Computed values

DFT-PBE run on PtPdGe2(100) surface (Pmn21, #31), 7.3 Å film (remark: doubtful: it includes the strain energy of another functional's geometry) finished: γ_surf = 1.23 J/m^2
optB86b-vdW run on rock-salt YSe (Fm-3m), (001) surface, 14.2 Å film (remark: doubtful: it includes the strain energy of another functional's geometry) finished: γ_surf = 0.61 J/m^2
RPBE run on ordered ZnS0.5Se0.5(11-20) surface (R3m, #160), 3.9 Å film finished: γ_surf = 0.26 J/m^2
DFT-PBEsol run on InAlSb2 (I-42d), (110) surface, 9.0 Å film finished: γ_surf = 0.52 J/m^2
DFT-PBEsol run on alpha-CeIr2Si2(100) surface, 4.1 Å film finished: γ_surf = 2.17 J/m^2
DFT (r2SCAN) run on Cs2NF(100) surface (Imm2, #44), 5.6 Å film (remark: doubtful: it includes the strain energy of another functional's geometry) finished: γ_surf = -1.18 J/m^2
DFT-PBEsol run on KSbS2(001) surface (C2/c, #15), 11.7 Å film finished: γ_surf = 0.19 J/m^2
DFT-PBE run on HfMoSi(001) surface (Pnma, #62), 16.3 Å film (remark: doubtful: it includes the strain energy of another functional's geometry) finished: γ_surf = 2.42 J/m^2
DFT-PBEsol run on nisbite (NiSb2), (010) slab, 15.7 Å film finished: γ_surf = 0.97 J/m^2
DFT-PBEsol run on Ta2Mo2CN (I-4m2), (100) surface, 8.7 Å film finished: γ_surf = 2.36 J/m^2
DFT-PBEsol run on AgAuS(100) surface (Cmcm, #63), 6.7 Å film finished: γ_surf = 0.39 J/m^2
LDA+U run on TiGe2O6(001) surface (C2, #5), 17.3 Å film (remark: doubtful: it includes the strain energy of another functional's geometry) finished: γ_surf = 0.65 J/m^2
DFT-PBEsol run on PdNiGaAs(100) surface (Pmn21, #31), 3.5 Å film finished: γ_surf = 1.20 J/m^2
DFT-PBEsol run on ordered NiGe0.5Si0.5(010) surface (P21/m, #11), 6.8 Å film finished: γ_surf = 1.91 J/m^2
DFT (r2SCAN) run on TiSiC2(11-20) surface (P3m1, #156), 4.8 Å film finished: γ_surf = 2.31 J/m^2
DFT-PBE run on Fe2PtPd(110) surface (Pmmm, #47), 6.5 Å film (remark: doubtful: it includes the strain energy of another functional's geometry) finished: γ_surf = 1.67 J/m^2